[HSEsol] BLiMgN2 (space group I-4m2): C13 = 71.09 GPa, C33 = 187.9 GPa, C44 = 11.66 GPa, Poisson's ratio from the Hill-averaged bulk and shear moduli = 0.365, longitudinal acoustic velocity (polycrystalline average) = 8.194 km s⁻¹, transverse sound velocity vt of the polycrystalline aggregate = 3.775 km s⁻¹